{"formula": "Si₂CGe", "sg": "P4̄m2", "case": "uniaxially strained by -1.5% along [100], zero transverse strain", "xc": "r2SCAN", "lowest optical phonon at the zone centre (negative if imaginary) [cm⁻¹]": 91.39}
{"formula": "In₄GaP₂Sb₃", "sg": "R3m", "xc": "PBEsol", "lowest optical phonon at the zone centre (negative if imaginary) [cm⁻¹]": 26.13}
{"formula": "Zr2Si2TeSe", "sg": "P4mm", "case": "+2% biaxial strain in the (110) plane, other dimensions held", "xc": "HSE06", "lowest optical phonon at the zone centre (negative if imaginary) [cm⁻¹]": 81.44}
{"formula": "Sn₃SiGe₄", "sg": "Cm", "case": "-1.5% uniaxial deformation along [001]", "xc": "PET-OMat-S (machine-learned potential)", "lowest optical phonon at the zone centre (negative if imaginary) [cm⁻¹]": 32.39}
{"formula": "LaPd4Zn", "sg": "Cmmm", "case": "-3% biaxial strain in the (100) plane", "xc": "PET-OMat-S (machine-learned potential)", "lowest optical phonon at the zone centre (negative if imaginary) [cm⁻¹]": 56.30}
{"formula": "Sr2PdAg", "sg": "P4/mmm", "xc": "HSE06", "lowest optical phonon at the zone centre (negative if imaginary) [cm⁻¹]": 58.66}
{"formula": "YInGe₂O₇", "sg": "C2", "case": "-2% (001) biaxial strain", "xc": "PBEsol", "lowest optical phonon at the zone centre (negative if imaginary) [cm⁻¹]": 41.59, "mean electronic relative permittivity": 3.757, "long-wavelength refractive index (mean over directions)": 1.938}
{"formula": "TiMo₃CN₃", "sg": "Pm3̄m", "xc": "PBEsol", "lowest optical phonon at the zone centre (negative if imaginary) [cm⁻¹]": -244.0}
{"formula": "WCo₂", "sg": "Fd3̄m", "case": "same cell size and shape as TaCo₂", "xc": "SevenNet-0 (machine-learned potential)", "lowest optical phonon at the zone centre (negative if imaginary) [cm⁻¹]": -83.19}
{"formula": "Ga2AlP2As", "sg": "Imm2", "case": "+3% biaxial strain in the (010) plane", "xc": "PBEsol", "lowest optical phonon at the zone centre (negative if imaginary) [cm⁻¹]": 95.91}
{"formula": "La2AsO2", "sg": "I4/mmm", "case": "on the lattice of Y2AsO2", "xc": "r2SCAN", "lowest optical phonon at the zone centre (negative if imaginary) [cm⁻¹]": 129.4}
{"formula": "Zr₂N₂Se", "sg": "P6₃/mmc", "case": "-1% (0001) biaxial strain", "xc": "r2SCAN", "lowest optical phonon at the zone centre (negative if imaginary) [cm⁻¹]": 72.13}